| Crystal | System | Theory | Remark | Result |
|---|---|---|---|---|
| adsorbed GeCl4 on an unsupported MoS2 monolayer | coverage 0.72 per nm², intact | r²SCAN+rVV10 | not checked against measurements | Ead (negative values indicate attraction to the surface) -0.39 eV |
| gaseous BiEt | - | ωB97M-V//PBE0-D3(BJ) | - | spin multiplicity of the lowest-energy spin state 3 |
| CH2C(a) → CHC(a) + H(a) on Al3Sc(111)-Al/Sc | - | r²SCAN+rVV10//rev-vdW-DF2 | not checked against measurements | surface reaction energy ΔE, each adsorbate in its own cell 0.03 eV |
| Ta(NMe2)5 adsorbed on hydroxylated monoclinic HfO2(-111), with 2.3 terminal OH and 2.3 bridging OH per nm² | coverage 0.76 per nm², intact | HSE06-D3//r²SCAN+rVV10 | not checked against measurements; at best metastable, as a reacted form is lower in r2SCAN+rVV10 | Ead (negative values indicate attraction to the surface) -1.71 eV |
| a-Al2O3 with an OH site density of 7.2 sites/nm² | reaction MoCl5 → MoCl4* + Cl* at a full inhibitor layer of acetic acid (bound by AcOH + OH* → C2H3O2* + H2O; 5.4 per nm²), 1.11 nm² cell, gas at 10 Pa | transition-state theory on rev-vdW-DF2//r²SCAN+rVV10 | not checked against measurements; from a constrained structure, not a true saddle; one patch of a glass that a learned potential made; the final products' energy is unknown; the reference layer relaxed to a lower form; the slab has a lower form; with estimated vibrations | log10 of the site-normalised net rate (s⁻¹) at 250 °C, parallel reactions not considered -31.9; log10 of the site-normalised net rate (s⁻¹) at 400 °C, parallel reactions not considered -25.3; log10 of the site-normalised net rate (s⁻¹) at 550 °C, parallel reactions not considered -21.1 |
| 180° wall with an (100) wall plane in the polar o-phase (Pca2_1) of ZrO2 | with the tetragonal pattern kept and the polar layers in register, at -2% biaxial strain across the polar axis | HSE06 on r²SCAN+rVV10 geometries | not checked against measurements | domain wall formation energy per unit area 208.1 mJ/m²; Em of the whole wall for one step, with O retained in its cation tetrahedron 53.2 mJ/m² |
| gas-phase reaction ZnMe(hfac) → ZnMe + hfac | hfac: hexafluoroacetylacetonato | ωB97M(2)//PBE0-D3(BJ) | not checked against measurements | BDE at 298 K 440.1 kJ mol⁻¹ |
| CrB-type CaSi | axes c < a < b | PBEsol + Boltzmann transport with electron-phonon scattering | the same calculation in r2SCAN missed its lab check | ρa(295 K), phonon-limited 36.1 micro-ohm cm; electrical resistivity due to phonon scattering at 295 K, current along b 54.1 micro-ohm cm; ρph along the c axis at 295 K 20.2 micro-ohm cm; electron-phonon resistivity ρe-ph at 295 K (inverse of the orientationally averaged conductivity) 31.3 micro-ohm cm; electron mean free path λ at 295 K, from the ρλ product and the phonon-limited resistivity 7.61 nm |
| amorphous InGaZnO4 of low density (4.75 g/cm³) | In atom (bonded to 5 O at 2.01 to 2.35 Å), defect-free, quenched sample 2 | r²SCAN | such values missed their lab check, which had only other elements; a learned potential made the glass | ¹¹⁵In quadrupole coupling C_Q (eQV_zz/h) -190 MHz; ηQ 0.33 |
| Si0.5Ge0.5(100)-(2×1), with one H on each dimer atom | Br atom (bonded to Hf; one of 4 alike) of intact adsorbed HfBr4, coverage 0.82 per nm² | PBEsol ΔSCF on r²SCAN+rVV10 geometries | not checked against measurements; one random arrangement of the alloy | Br 3d5/2 binding energy shift relative to Br bonded to Hf in gas-phase HfBr4 -1.81 eV |
| Mg-substituted perovskite SrHfO3 (1 Mg on Sr sites per 8 formula units) | stress-free, space group Pm | r²SCAN+rVV10 | not checked against measurements | maximum O displacement from the ideal position 0.75 Å |
| gaseous Al(C2H5)2Cp | - | PBE0-D3(BJ) | - | distance from the Al centre to the nearest C ligand atom 1.981 Å; maximum Al-C bond length (center to ligand) 2.32 Å; q(Al) from IAO population analysis, central atom 1.11 e; central-atom Al net charge from Bader charge analysis 2.31 e |